Computed values

an O vacancy with added 2 F near the interface of SiO2 on Si0.75Ge0.25(110) strained to Si (0.3 Å into the amorphous SiO2 from interface 1) was studied in r²SCAN (remark: one site in one model; not checked against measurements), where its binding energy (positive if bound) relative to 2 separate atoms of interstitial F 5.9 Å into the amorphous SiO2 (Fermi level at the VBM of Si0.75Ge0.25) equals 3.99 eV, its binding energy (positive if bound) relative to 2 separate atoms of interstitial F 5.9 Å into the amorphous SiO2 (Fermi level at mid-gap of Si0.75Ge0.25) equals 3.44 eV and its binding energy (positive if bound) relative to 2 separate atoms of interstitial F 5.9 Å into the amorphous SiO2 (Fermi level at the CBM of Si0.75Ge0.25) equals 2.89 eV.